Computed values

With r2SCAN+D3(BJ), we obtain for Li2HfI6 in P-31m (remark: doubtful) a m_e* of 1.94 m_0.

Calculations on LiBrF2 in R-3m with PBEsol yield a m_e* of 0.82 m_0.

Calculations on LiBC4P4 in P-43m with AK13 (remark: doubtful) yield a m_e* of 2.08 m_0.

Calculations on SrZrRhAl in F-43m with WC (remark: doubtful) yield a m_e* of 0.23 m_0.

Calculations on KRbLaYTe3S in Pm with r2SCAN+rVV10 (remark: doubtful) yield a m_e* of 0.52 m_0.

Calculations on ZnCd2HgS3Se in Pm with r2SCAN yield a m_e* of 0.11 m_0.

Calculations on Ag2PbCl4 in C2/m with MS0 yield a m_e* of 0.72 m_0.

With r2SCAN, we obtain for MgPbSeS in P1 a m_e* of 0.48 m_0.